Crystal & Symmetry & System & Theory & Remark & Result \\
\hline
wurtzite AlN & - & Al-site Au (AuAl), net charge -2 e & r²SCAN & - & Al Bader charge (one atom, 3.3 Å from the defect center) 2.40 e \\
N-on-O substitutional defect near the amorphous Al2O3/amorphous InGaZnO4 heterointerface & - & interface 2, depth 2.7 Å into a-InGaZnO4, CN(Ga) = 1, CN(In) = 2, CN(Zn) = 1 & HSE06 & one site in one model; the defect moves or rebonds away from this site & M_tot (spin) for charge state +5 0.00 Bohr magnetons; nearest-neighbour distance of the N atom (N–O), q = +5 1.220 angstrom; partial charge of the nitrogen atom from intrinsic atomic orbitals, charge state +5 0.39 e \\
indium zinc oxide (amorphous, 1 In per 2 Zn) & - & O atom (bonded to 1 In and 3 Zn; 3.79 Å from the defect) at interstitial H (charge +1; as a hydroxyl; nearest metals Zn at 2.3 Å, Zn at 2.5 Å, Zn at 2.5 Å, In at 2.6 Å and Zn at 2.7 Å) & r²SCAN & such values missed their lab check; a learned potential made the glass; the sign means little, as η is near 1 & ¹⁷O NMR quadrupolar coupling parameter C_Q -2.64 MHz; η (EFG) 0.94 \\
Ga2O3 with an amorphous structure & - & O atom (bonded to 3 Ga; 3.68 Å from the defect) (the higher in coupling of 2 such) at an O vacancy (charge 0; the missing O was bonded to 4 Ga; nearest metals Ga at 2.0 Å, Ga at 2.1 Å, Ga at 2.3 Å, Ga at 2.3 Å and Ga at 3.1 Å) & HSE06 on r2SCAN geometries & such values missed their lab check; a learned potential made the glass & ¹⁷O NMR quadrupolar coupling parameter C_Q 5.56 MHz \\
BH2N(C(CH3)(NCH3))(CH3)* → BHN(C(CH3)(NCH3))(CH3)* + H* on the Cu(111) surface & - & - & rev-vdW-DF2 & this method missed its lab check; a lower, chelated state may have been missed & forward barrier E_a,fwd, referenced to the adsorbed reactant 0.72 eV \\
indium zinc oxide (amorphous, 2 In per 1 Zn) & - & O atom (bonded to 2 In and 2 Zn; 2.46 Å from the defect) at interstitial H (charge -1; as H on metal; nearest metals In at 1.8 Å, In at 2.1 Å, In at 2.4 Å, Zn at 3.0 Å and Zn at 3.1 Å) & HSE06 on r2SCAN geometries & such values missed their lab check; a learned potential made the glass; usually not the lowest form at this charge & ¹⁷O NMR quadrupolar coupling parameter C_Q -2.10 MHz \\
polar orthorhombic (Pca21) Hf0.5Zr0.5O2 with Y on 6.25% of the cation sites and Ta on 6.25% of the cation sites & - & (001) film at +2% biaxial strain, one quasi-random Hf14Zr14Y2Ta2O64 cell, uniform polarization reversal with the polar and spacer layers swapping roles & LDA & not checked against measurements & switching barrier E_b 22.3 meV per formula unit; reaction energy of polarization switching, E_final − E_initial, without dopant rearrangement -2.4 meV per formula unit; P_sp (half the switching charge along c) 49.8 μC/cm2 \\
non-crystalline In–Ga–Zn oxide with [In]:[Ga]:[Zn] = 2:3:1 & - & O atom (bonded to 2 In and 1 Ga at 1.86 to 2.18 Å), sample 7, generated by quenching, no defect introduced & LAK on r2SCAN geometries & such values missed their lab check; a learned potential made the glass & ¹⁷O NMR quadrupolar coupling parameter C_Q 4.71 MHz \\
Os & P6_3/mmc, No. 194 & vacancy-mediated Sb diffusion, replacing osmium, with an osmium-site vacancy as its partner & RPBE on r2SCAN geometries & the same calculation in r2SCAN missed its lab check on differences between solutes & activation energy for diffusion including vacancy formation, thermal equilibrium vacancies 5.38 eV; activation energy for diffusion with a frozen-in vacancy concentration 2.30 eV \\
amorphous InGaZnO4 of low density (4.75 g/cm³) & - & O atom (neighbours Ga at 1.82 Å (which has 4 O), Zn at 1.88 Å (3 O), In at 2.54 Å (4 O); 3.37 Å from the defect) at an O vacancy (charge 0; the missing O was bonded to 2 In and 1 Ga; nearest metals In at 1.5 Å, Ga at 1.9 Å, Zn at 3.0 Å, In at 3.1 Å and Ga at 3.4 Å), 1 eV broadening, energy scale calibrated to ZnO's measured peak & r2SCAN with half a core hole & not checked against measurements; a learned potential made the glass; includes a lasting rearrangement of the glass & cross section at the 1st of 3 maxima in the O K-edge NEXAFS spectrum 1.56 Mb; O K-edge XANES peak height (absolute cross section, 2nd of 3 peaks) 0.54 Mb; O K-edge XAS peak height (absolute cross section, 3rd of 3 peaks) 0.66 Mb \\
amorphous In-Ga-Zn oxide (In:Ga:Zn = 3:1:1) & - & O atom (bonded to 3 In and 1 Ga at 1.95 to 2.24 Å), defect-free, quenched sample 6 & r2SCAN with semicore states & such values missed their lab check; a learned potential made the glass & ¹⁷O NMR quadrupolar coupling parameter C_Q -1.79 MHz \\
interstitial O near the a-HfO2/a-SiO2 interface & - & 2.1 Å into the amorphous HfO2 from interface 2, bonded to 1 Hf + 1 Si at charge 0, bonded to 2 Hf + 1 Si at charge -2, Fermi level at the VBM of amorphous HfO2, against O2 molecules & r²SCAN & one site in one model; the defect moves or rebonds away from this site; not checked against measurements & defect formation energy in charge state 0 0.39 eV \\
interstitially incorporated B in amorphous W64B20N16 & - & relaxation started from the biggest holes in the network, averaged over sites & r²SCAN & a learned potential made the glass & net Bader charge on B at the saddle point of the lowest-barrier jump 0.01 e; V_B(B) at the TS of the lowest-E_a hop 7.1 Å3; magnetic moment of B at the saddle point of the jump with the lowest migration barrier 0 Bohr magnetons; d_min(B–X), X = any atom, at the lowest-energy-barrier saddle point 1.65 angstrom \\
SiH2Cl2(ads) → SiHCl2(ads) + H(ads) on Me-amd-precovered (3.2 nm⁻²) Co/Si-terminated CoSi(100) & - & 1.56 nm² cell, Me-amd: N,N'-dimethylacetamidinate & harmonic transition-state theory on r2SCAN+rVV10//rev-vdW-DF2 & the same calculation in rev-vdW-DF2 missed its lab check on clean surfaces' barriers; the layer rearranges into a lower form than its reference; the layer has a lower arrangement that the search missed; only an estimate, as no saddle converged; the slab's lower magnetic state isn't used & log10 of the site-normalized backward rate constant in s⁻¹ at unit coverages, 300 °C 7.4 \\
H2/θ-CuAl2(001) (Al termination, H precoverage 21.9 nm⁻²) & - & simulation cell of 1.46 nm² in the surface plane & optB88-vdW//rev-vdW-DF2 & the same calculation in rev-vdW-DF2 missed its lab check on clean surfaces; a stray imaginary mode, so a lower structure may lie near & binding energy to the surface (negative if bound) -0.06 eV; ΔE_ads relative to the clean surface (positive = weaker adsorption) 0.01 eV \\
gas-phase ion-pair formation e⁻ + AsCl2(hmds) → AsCl(hmds)⁺ + Cl⁻ + e⁻ & - & hmds: bis(trimethylsilyl)amido & r2SCAN-D4//ωB97X-D3(BJ) & not checked against measurements & E_th (thermochemical, 0 K) 6.34 eV \\
thermal ALD of iridium on (111)-oriented iridium by sequential exposure to (C5H5)Ir(cod) and N2O & - & doses: 10 Pa for 2 s then 100 Pa for 10 s, with 5 s purges, cod: 1,5-cyclooctadiene & a mean-field microkinetic model on optB88-vdW//rev-vdW-DF2 (worse than guessing on published processes) & this model missed its lab check; the model has no sink for the precursor's carbon, so any that stays limits growth; self-limited growth, with solid C favoured & net Ir gain per ALD cycle at a substrate temperature of 300 °C 0.35 atoms/nm² \\
HfZrO4 & Pc & F on O's site next to F on O's site, polar orthorhombic phase, Hf and Zr in alternate (001) planes, charge -1, spin 1/2, on the O site with 1 Hf and 2 Zr at a mean 2.11 Å and the O site with 1 Hf and 2 Zr at a mean 2.11 Å, about C1 symmetry, nucleus: Zr with 6 O at 2.09 to 2.55 Å and 1 F at 2.14 Å, 3.31 Å from the atom with the most spin & HSE06 & hardly checked against measurements for such a metal; this charge is never the stable one; much of the isotropic part may be the PAW potential's error; the isotropic part is numerically unsure by about 3 MHz; the orbital term is left out, and may be large; the isotropic part lacks core polarization & ⁹¹Zr principal hyperfine coupling constant of smallest magnitude -18.2 MHz; ⁹¹Zr principal hyperfine coupling constant of intermediate magnitude -26.5 MHz; ⁹¹Zr hyperfine interaction tensor eigenvalue of greatest magnitude -46.4 MHz \\
HfO2 & Pca2_1, No. 29 & Si-vacancy pair (SiHf–VO), charge -3, spin 1/2, on the O site with 3 Hf at a mean 2.10 Å, about C1 symmetry, nucleus: O with 3 Hf at 2.06 to 2.11 Å, 2.93 Å from the atom with the most spin & r2SCAN on HSE06 geometries & the electron may be partly the host's own; the sign means little, as η is near 1 & nuclear quadrupole coupling constant of ¹⁷O 1.71 MHz \\
reaction of ClO⁻ with Si(OH)F-Si in aqueous solution (Si-Si bond oxidation, (100)-like edge of a Si10 cage cluster capped with H) & - & 1 M etchant, +3 explicit H2O, multi-step oxidation & ωB97M-V/C-PCM//B3LYP-D4 & this method missed its lab check; rough, as its top isn't a saddle; only the oxidant's O transfer was searched, and its Cl transfer may be much faster & Gibbs free energy of activation ΔG‡ at 25 °C for the greatest climb from the reactants or any previously reached minimum 22.8 kJ/mol; per-bond log10 TST rate (rate in s⁻¹) for 1 M etchant at T = 25 °C 8.8 \\
N on C's site near the interface of SiO2 on the polar faces of 4H-SiC & - & 3.9 Å into the 4H-SiC from interface 1, the Si face, (0001), of 4H-SiC against SiO2, at a site bonded to 4 Si & r²SCAN & one site in one model; shallow levels aren't counted & charge state of lowest formation energy for E_F from E_v to E_c of 4H-SiC 1 e \\
Mn at the CSL interface of Ru(0001) with two graphene layers & - & area per solute 0.82 nm², commensurate at 13:16 surface cells, twist angle of 13.9°, in-plane strains of -1% and -1% in the graphene & r2SCAN+rVV10 & not checked against measurements; an idealized interface, with no sites tried inside the graphene & solute segregation energy to the lowest-energy site from a substitutional site in bulk Ru (negative if bound) -0.70 eV \\
Mo_4/m-ZrO2(-111) (clean surface) & - & most stable cluster geometry obtained, surface reaction not included & HSE06+D3(BJ)//r2SCAN+rVV10 & the same calculation in r2SCAN+rVV10 missed its lab check; rests on an intact structure that is metastable against reacting with the surface; the program warned about an electronic state & average adatom–adatom binding energy per atom of the cluster, isolated-adatom reference (positive = attractive) 2.06 eV \\
Mo3Si & Pm-3n, No. 223 & Br at an interstitial site (Br_i), HBr and H2 partial pressures of 1 bar each, compound formation neglected & PBEsol on rescaled r2SCAN geometries & not checked against measurements; the small cell strains the interstitial, raising its energy & common logarithm of the equilibrium Br-to-host atom ratio in solid solution at 100 °C -140.7; common logarithm of the equilibrium Br-to-host atom ratio in solid solution at 400 °C -80.4; common logarithm of the equilibrium Br-to-host atom ratio in solid solution at 800 °C -52.3 \\
(0001)-oriented hexagonal La2O3 with a hydroxylated surface carrying 10.0 OH sites per nm² & - & C atom (in C2H5Al; bonded to 3 H and C) of the adsorbed product of the step O-H* + O-AlEt2* → (O)2AlEt* + C2H6 (earlier: AlEt3 monomer binds at O-H and loses Et as C2H6), θ = 0.83 nm⁻² & r2SCAN+rVV10 & one of several forms of this termination; the surface is metastable, as it has a lower form; the product may have lower forms & interatomic distance between bonded C and H atoms 1.10 angstrom; bonded C–C distance 1.54 angstrom; z coordinate relative to the highest non-hydrogen atom of the slab without adsorbate 2.4 angstrom \\
Ru & P6_3/mmc, No. 194 & free-standing (11-20) nanofilm (thickness 0.68 nm), 5 layers of atoms, upper face decorated with ordered chlorine adatoms at an areal density of 5 nm⁻² & r²SCAN & magnetic here, unlike the bulk, perhaps spuriously & relaxed interlayer spacing d_1,2 (layers numbered from the top) 1.295 angstrom; relaxed interlayer spacing d_2,3 (layers numbered from the top) 1.359 angstrom; relaxed interlayer spacing d_3,4 (layers numbered from the top) 1.349 angstrom \\
KNbO3 perovskite & - & (111) thin film under +2% biaxial strain, SG Cm, pseudocubic a ≤ b ≤ c & PBEsol on r2SCAN+rVV10 geometries & this method missed its lab check & a-axis high-frequency permittivity ε_∞ 5.24; ε_∞ along b 5.24; ε_∞ (E ∥ c) 5.24 \\
Si–N bond scission by NH4⁺/HF2⁻ in water for the SiH(OH)2-NHSiH3 cluster model of silicon nitride & - & associative route in 1 M pre-associated etchant with 3 extra explicit solvent waters & r2SCAN-D4/SMD//B3LYP-D4 & this method missed its lab check & Gibbs free energy of association of the separated reactants into the reactant complex at 25 °C 3.7 kJ/mol; relative Gibbs energy of TS1 (Si-F formation, 25 °C, separated reactants taken as zero) 38.9 kJ/mol; free energy of intermediate 1 (adduct) at 25 °C with respect to the separated reactants 21.9 kJ/mol; Gibbs free energy change from the isolated reactants to the second transition state (hydrogen transfer) at 25 °C 32.4 kJ/mol; Gibbs energy ΔG of the 2nd intermediate (addition complex) relative to the infinitely separated reactants at 25 °C -5.4 kJ/mol; ΔG‡ for Si-N bond cleavage via TS3 measured from the separated reactants at 25 °C 1.2 kJ/mol \\
amorphous Ga-Zn oxide (Ga:Zn = 2:1) & - & O atom (bonded to 2 Ga and 1 Zn at 1.87 to 1.99 Å), defect-free, quenched sample 8 & r2SCAN with semicore states & such values missed their lab check; a learned potential made the glass & ¹⁷O NMR quadrupolar coupling parameter C_Q 4.48 MHz \\
α-Al2O3 & - & oxygen divacancy (VO–VO), overall spin moment 0 μB when the defect charge is +2, 1 μB when it is +1 & HSE06 & such values missed their lab check & structural relaxation energy of the q = +2 state from the atomic positions of the q = +1 state 1.13 eV; Huang–Rhys factor in charge state +2, starting from the geometry of charge state +1 17; ħΩ (charge +2, +2/+1 configuration coordinate) 55 meV; structural relaxation energy of the q = +1 state from the atomic positions of the q = +2 state 1.13 eV; Huang–Rhys factor in charge state +1, starting from the geometry of charge state +2 17; ħΩ (charge +1, +2/+1 configuration coordinate) 54 meV \\
Re_6/TiC(100) (clean surface) & - & most stable cluster geometry obtained, surface reaction not included & r2SCAN+rVV10 & this method missed its lab check & average adatom–adatom binding energy per atom of the cluster, isolated-adatom reference (positive = attractive) 1.57 eV; detachment energy of one atom to an isolated adatom 2.60 eV; energy per atom relative to the bulk metal 1.76 eV; E_bind per atom, free-atom reference (positive = stable) 6.20 eV; fragmentation energy, N → 4 + 2 atoms, both fragments adsorbed 2.95 eV; fragmentation energy, N → 3 + 3 atoms, both fragments adsorbed 4.94 eV \\
gaseous NbO(OH)(OiPr)2 & - & name: hydroxodiisopropoxooxoniobium & binary-encounter-Bethe (BEB) theory on G0W0 levels//ωB97X-D3(BJ) & not checked against measurements & 12 eV total electron ionisation (EI) cross-section 0.487 Å²; 15 eV total electron ionisation (EI) cross-section 3.03 Å²; 20 eV total electron ionisation (EI) cross-section 9.24 Å²; 30 eV total electron ionisation (EI) cross-section 18.5 Å²; 50 eV total electron ionisation (EI) cross-section 26.6 Å²; 70 eV total electron ionisation (EI) cross-section 28.7 Å² \\